Simulation summary

monoclinic HfO$_2$ (space group No. 14), O vacancy adjacent to an O vacancy (V$_{\mathrm{O}}$–V$_{\mathrm{O}}$), charge +1, spin 1/2, on the O site with 4 Hf at a mean 2.20 Å and the O site with 3 Hf at a mean 2.08 Å, about C1 symmetry / DD-PBE0 on HSE06 geometries / summed spin population Σρ(Hf): 0.71 electrons / summed spin population Σρ(O): 0.29 electrons
zircon-type HfSiO$_4$, O vacancy adjacent to an O vacancy (V$_{\mathrm{O}}$–V$_{\mathrm{O}}$), charge -3, spin 1/2, about C1 symmetry / PBEsol on HSE06 geometries / summed spin population Σρ(Hf): 0.61 electrons / summed spin population Σρ(O): 0.24 electrons / summed spin population Σρ(Si): 0.14 electrons
ordered Hf$_{0.5}$Zr$_{0.5}$O$_2$ (space group No. 7), La incorporated on the Zr sublattice (La$_{\mathrm{Zr}}$), polar orthorhombic phase, Hf and Zr in alternate (001) planes, charge 0, spin 1/2, about C1 symmetry / DFT-HSE06 (remark: a lower, rearranged state exists) / summed spin population Σρ(Hf): -0.01 electrons / summed spin population Σρ(La): 0.03 electrons / summed spin population Σρ(O): 0.99 electrons / summed spin population Σρ(Zr): -0.02 electrons